1. HfAuIn (Cmcm), (001) surface, 6.8 Å film: r2SCAN electronic DOS in a window of about ±0.2 eV centered on the Fermi energy 0.607 states/eV per atom
2. Sn2NiSrGe (I4mm, no. 107), neutral Ge vacancy (VGe), 25-atom cell: AM05 electronic DOS in a window of about ±0.4 eV centered on the Fermi energy 0.391 states/eV per atom
3. InScS3 (Cmc21, no. 36), ultrathin sheet, 2 layers: r²SCAN+rVV10 (remark: doubtful) average electron effective mass 0.80 m0
4. CdZnMgS2Se (Cc, no. 9): SCAN0 (remark: doubtful: it includes the strain energy of another functional's geometry) mixing energy relative to Mg2CdS2Se and Zn2CdS2Se in the Cmc21 structure 2.673 meV/atom
5. Rh2TiSi (I4/mmm, no. 139), neutral Si vacancy (VSi), 32-atom cell: HSE12s electronic DOS in a window of about ±0.4 eV centered on the Fermi energy 0.272 states/eV per atom
6. Mg2Sr3 (P4/mmm, no. 123), neutral Sr vacancy (VSr) (site 3 of 4), 40-atom cell, Mg-rich: SevenNet-0 (machine-learned potential) formation energy 1.0 eV
7. GaRhHfMg (F-43m, no. 216), substitutional Zn on the Ga site (ZnGa), 1 in 8: PBEsol electronic DOS in a window of about ±0.4 eV centered on the Fermi energy 0.466 states/eV per atom
8. CrMo (110) surface (Pm-3m, no. 221), 12.7 Å film: vdW-DF-cx (remark: doubtful: it includes the strain energy of another functional's geometry) specific surface energy 3.4 J m⁻²
9. CdZn3O4 (R-3m), neutral Zn-on-Cd antisite, 32-atom cell, from the pure elements: r²SCAN+rVV10 formation energy -0.4 eV
10. Fr4RbBr5 (Immm), (100) surface, 10.2 Å film: PBEsol electron affinity 1.7 eV
11. HfPbO3 (010) surface (P21/m, no. 11), 10.3 Å film: HSEsol VBM depth below vacuum 5.8 eV
12. Pd3V (0001) surface (P63/mmc, no. 194), 6.6 Å film: HSE06 (remark: doubtful: it includes the strain energy of another functional's geometry) specific surface energy 1.2 J m⁻²
13. Ag5ZrMg4 (110) surface (P4/mmm, no. 123), 8.9 Å film: AM05 (remark: doubtful) electronic DOS in a window of about ±0.2 eV centered on the Fermi energy 0.603 states/eV per atom
14. CrPdAu2 (P4/mmm), neutral Pd-on-Au antisite, 32-atom cell, from the pure elements: r2SCAN formation energy -0.1 eV
15. Cu3Au-type SnPt3, substitutional Lu on the Sn site (LuSn), 1 in 8: r²SCAN+SOC electronic DOS in a window of about ±0.4 eV centered on the Fermi energy 0.348 states/eV per atom
16. Ni5Pt2 (101) surface (I4/mmm, no. 139), 7.9 Å film: PBEsol electronic DOS in a window of about ±0.2 eV centered on the Fermi energy 1.808 states/eV per atom, spin polarisation in the vicinity of the Fermi level -66.33 %, maximum local spin moment 0.837 μ_B
17. ordered Mg0.2Cd0.8Se0.4Te0.6 (11-20) surface (R3m, no. 160), 4.5 Å film: BEEF-vdW (remark: doubtful: it includes the strain energy of another functional's geometry) specific surface energy 0.2 J m⁻²
18. TiPdGe (P63mc), (11-20) surface, 4.2 Å film: LDA work function Φ 4.8 eV
19. ordered Hf1.5Zr0.5Pt2GaBi (C2, no. 5): PBEsol average electron effective mass 0.70 m0
20. D019 SnTi3 (0001) surface (P63/mmc, no. 194), 9.4 Å film: r2SCAN mean nearest-neighbour distance 2.813 Å, height difference between the highest and lowest nuclei in the film 7.671 Å, minimum nearest-neighbour distance 2.776 Å
21. ordered W0.2Mo0.8S2 (Cm, no. 8), ultrathin sheet, 1 layer: HSE06+D3(BJ) VBM depth below vacuum 6.3 eV
22. Sc6RuP2 (P-62m), (10-10) surface, 12.4 Å film: PBEsol specific surface energy 1.1 J m⁻²
23. Nb5Te4 (I4/m, no. 87), substitutional I on the Te site (ITe), 1 in 12: PBEsol (remark: doubtful: it relaxed to a cell whose proportions differ from the given one's by over 8%) substitution energy E_sub 1.0 eV
24. CrMn4Se8 (R-3m, no. 166), substitutional Co on the Mn site (CoMn) (site 1 of 2), 1 in 8: r2SCAN substitution energy E_sub 1.6 eV